Simulation summary

1. amorphous-phase SiO2, one Cl2 molecule, at one cell's bottleneck, in a ring of 9 Si and 9 O atoms, centred 2.46 Å from the nearest atom of the undisturbed glass, closest contact Cl to O 2.85 Å: PBE0-D3(BJ) on r2SCAN+rVV10 geometries (remark: not checked against measurements; a learned potential made the glass) percolation barrier for permeation through the glass, measured from the free gas 0.20 eV, diffusion barrier (highest point on the lowest-barrier path through the glass, relative to the lowest-energy site) 0.78 eV